Simulation summary

bare Cu(111), surface Cu atom (bonded to H and 9 Cu, and to B of the adsorbate; 0.1 Å above the adsorbate-free surface's top heavy atom) beside the adsorbed product of the step B2H6 → H* + B2H5* (B2H6 dissociates at its B-H bond), coverage 1.14 per nm²
functional: r2SCAN on r2SCAN+rVV10 geometries
remark: the product may have lower forms
Q_Bader of Cu (ground state): 0.10 e
atoms-in-molecules (AIM) charge on Cu with the core vacancy present and its charge counted: 0.61 e

Cu₂O (space group Pn3̄m), complex formed by a Cl dopant on an O site and a Zn dopant on a Cu site, charge state 0
functional: r²SCAN
avg. Bader charge (2 Cu sites, 3.7 Å from defect center): 0.54 e
Bader effective charge of an individual Cu atom at a distance of 3.9 Å from the defect center: 0.57 e
avg. Bader charge (2 Cu sites, 4.0 Å from defect center): 0.59 e
Bader effective charge of an individual O atom at a distance of 4.1 Å from the defect center: -1.10 e
avg. Bader charge (2 O sites, 4.2 Å from defect center): -1.09 e
Bader effective charge of an individual Cu atom at a distance of 4.3 Å from the defect center: 0.54 e

CdSe (space group P6₃mc), Cu on an interstitial site at the deformation-type I2 stacking fault on (0001), charge state +1
functional: r2SCAN (VASP)
copper Bader net charge at the most energetically favourable site within the fault: 0.3 e
d_min(Cu–Se) at the minimum-energy site in the fault: 2.446 angstrom
Q_Bader(Cu), far from the fault: 0.3 e
minimum Cu–Se distance far from the fault plane: 2.445 angstrom

Si₂Zr (space group Cmcm), vacancy-assisted Cu migration, Zr-site substitution with a V_Zr partner, c < a < b setting
functional: r²SCAN
q_Bader(Cu) at the transition state: -0.36 e
local magnetic moment on Cu in the transition state: 0 μ_B
relaxation volume at the saddle point: 1.7 Å³
minimum Cu-Si distance at the transition state: 2.25 angstrom
minimum Cu-Zr distance at the transition state: 2.78 angstrom

Ru (space group P6₃/mmc), brittle cleavage along a (0001) sheet of Cu solutes occupying Ru lattice sites, 5.26 Cu atoms/nm² (1 per 3 primitive surface cells), charge-neutral supercell, cleaved between atomic layers 2.13 Å apart, Cu on the relaxed cleavage surface
functional: r²SCAN
Bader charge on Cu: -0.01 e
minimum Cu-Ru distance: 2.666 angstrom
height of copper relative to the outermost substrate atom: 0.11 angstrom